DFT results

We ran LDA on the (100) surface of SrSc2HfGe2 (space group I4mm) (8.5 Å film) and found that its electronic DOS in a window of about ±0.2 eV centered on the Fermi energy is 1.136 states/eV per atom.
We ran PBEsol on a (110) slab of β-nickel monoaluminide (12.3 Å thick film) and found that its electronic DOS in a window of about ±0.2 eV centered on the Fermi energy is 0.461 states/eV per atom.